DFT results

DFT-PBE gives the (010) surface of MgZnO2 in Cm (5.0 Å film) an electron affinity of 3.53 eV.
revPBE+D3(BJ) gives a (11-20) slab of CuPt-ordered Al0.5Ga0.5As in R3m (12.2 Å film) an electron affinity of 4.00 eV.
DFT-PBE predicts that a (11-20) slab of SnPbGe2 in P3m1 (8.9 Å film) has an electron affinity of 4.25 eV.
rev-vdW-DF2 gives a sheet of BiSbSeTe2 in P2/m (1 layer) an electron affinity of 4.64 eV.
In experiments on HfO2 (phase not stated), the electron affinity is 2.5 eV. HSE06@PBE gives a (010) slab of monoclinic HfO2 (5.2 Å film) an electron affinity of 1.66 eV.
DFT-PBEsol predicts that the (100) surface of MgZn4S5 in I-4 (12.8 Å film) has an electron affinity of 4.42 eV.
rev-vdW-DF2 gives a (001) slab of scheelite-type PbWO4 (14.9 Å film) an electron affinity of 4.26 eV.
rev-vdW-DF2 predicts that a two-dimensional structure of Ge2NBr in Pmn21 (2 layers) has an electron affinity of 4.56 eV.